First-principles data

r2SCAN gives Ta2SSe3 in P3m1 (remark: doubtful: it includes the strain energy of another functional's geometry) an energy of formation of -0.97 eV/atom.

PBEsol predicts that Ti2SiC in P-6m2 has an energy of formation of -0.57 eV/atom.

r2SCAN+D3(BJ) gives Sc2Si2O7 in P2_1/m an energy of formation of -3.42 eV/atom.

LDA predicts that NaLaZr2O6 in Amm2 (remark: doubtful: it includes the strain energy of another functional's geometry) has an energy of formation of -3.45 eV/atom.

PBEsol+D3(BJ) predicts that In2GaSb3 in P3m1 (remark: doubtful: it includes the strain energy of another functional's geometry) has an energy of formation of 0.03 eV/atom.

PBE gives Y2O3 in P42/mcm (remark: doubtful: it includes the strain energy of another functional's geometry) an energy of formation of -3.27 eV/atom. Experiment gives Y2O3 (C) a formation enthalpy of -1905.3 kJ/mol (298 K).

PBE+D3(BJ) gives Ti2P2As3Cl3 in Cm an energy of formation of -0.58 eV/atom.

PBEsol gives CaSnMoO6 in P312 an energy of formation of -2.19 eV/atom.